Calculations on cubic Tl3TaSe4 in I-43m, No. 217 (with the lattice vectors of Tl3VSe4) with revTPSS yield an orientationally averaged effective hole mass (harmonic average) of 0.704 m₀.
Calculations on hexagonal Ba2H3NO6 in P-62m, No. 189 (uniaxial strain ∥ [0001]: +2%, transverse dimensions constant) with PBEsol yield an orientationally averaged effective hole mass (harmonic average) of 1.346 m₀, a ΔE vs. the undeformed cell of 1.009 meV/atom and a uniaxial stress (tension positive) of 1.770 GPa.